First-principles data

crystal  symmetry  theory  result
intermetallic Mn₃Ir₅  Cmmm, orthorhombic  r2SCAN  Fermi-level DOS projected onto Mn 3d orbitals (per eV per Mn atom) 0.44; Fermi-level DOS projected onto Ir 5d orbitals (per eV per Ir atom) 0.89
potassium barium ruthenium oxide (K₃Ba₂RuO₆)  C2/m, monoclinic  HSE06  calculated band-gap energy 2.95 eV
calcium thorium chloride (CaThCl₆)  R3̄, rhombohedral  r2SCAN+rVV10  electron density-of-states effective mass 32 m_e; electron effective density of states (Nc) at room temperature 4.6e+21 cm^-3; energy separation to the next conduction band 0.08 eV; hole effective mass mp* 6.4 m_e; effective hole mass for density of states calculations 20 m_e; effective density of states in the valence band at room temperature 2.2e+21 cm^-3
intermetallic YMgPd₄Al₂  R3̄m, rhombohedral  r2SCAN  occupation n_4d per Y atom 1.8; centroid of the occupied Y 4d PDOS (EF = 0) -2.58 eV; occupation n_4d per Pd atom 9.4; centroid of the occupied Pd 4d PDOS (EF = 0) -3.59 eV; occupation n_3p per Al atom 2.4; centroid of the occupied Al 3p PDOS (EF = 0) -3.17 eV
cesium indium vanadium chloride (Cs₃InV₂Cl₉)  C2/m, monoclinic  r2SCAN+U+rVV10 shifted to the HSE06 gap  refractive index extrapolated to infinite wavelength 2.41; ε∞ 5.80; n at 589 nm 1.89; optical birefringence (λ → ∞) 1.205; birefringence at 589 nm 0.432; threshold energy for direct absorption of 1 per micrometer 0.94 eV
strontium lead tin selenide (Sr₂PbSnSe₄)  P2/m, monoclinic  r2SCAN+rVV10  electron mass parallel to the b-axis 0.20 m_e; electron effective mass along the a axis 0.20 m_e; electron effective mass perpendicular to the ab plane 0.72 m_e
cerium neodymium osmium iodide (CeNdOsI)  R3m, rhombohedral  r2SCAN+rVV10  atomic volume 29.1 Å3/atom
intermetallic YSc₄In₅  P4/mmm, tetragonal  r2SCAN  occupation n_5p per In atom 2.4; centroid of the occupied In 5p PDOS (EF = 0) -2.49 eV
neptunium cobalt germanide (NpCoGe₂)  Cmcm, orthorhombic  r2SCAN  ρ × λ (worst axis) 44.4 ×10⁻¹⁶ Ω m²
C₁₄H₁₇N₃O₄  P1̄, triclinic  r2SCAN+rVV10  CBM effective mass 3.50 m_e
LaCu2Sn2  P21/m  r2SCAN  Fermi-level DOS projected onto La 5d orbitals (per eV per La atom) 0.54; Fermi-level DOS projected onto La 4f orbitals (per eV per La atom) 0.10; Fermi-level DOS projected onto Cu 3d orbitals (per eV per Cu atom) 0.11; Fermi-level DOS projected onto Sn 5s orbitals (per eV per Sn atom) 0.046; Fermi-level DOS projected onto Sn 5p orbitals (per eV per Sn atom) 0.36
Ca₂NiSbO₆  P1̄, triclinic  r2SCAN+U  elastic tensor component C24 0.4 GPa; elastic tensor component C25 -2.0 GPa; elastic tensor component C26 -18.5 GPa; elastic tensor component C34 -8.7 GPa; elastic tensor component C35 -1.2 GPa; elastic tensor component C36 4.1 GPa